First-principles data

## supported Sb_4 cluster on bare TaC(100), most stable structure located, not reacted with the substrate
PBEsol results
remark: the same calculation in r2SCAN+rVV10 missed its lab check
energy gain per atom on clustering of isolated adatoms (positive if clustering is favorable): -0.31 eV
single-atom removal energy, referenced to an isolated adatom on the surface: -0.57 eV
Eb/n relative to isolated gas-phase atoms (positive = bound): 3.29 eV